Computed values

GeO2, (001)-oriented film, thickness ~7 Å, Hf replacing the outermost Ge atoms by HSE06@PBE -> calculated direct band gap 3.019 eV